DFT results

## Co2Y2C3 (P-4m2, tetragonal)
DFT-r2SCAN results
net magnetization: 0.00 μ_B/atom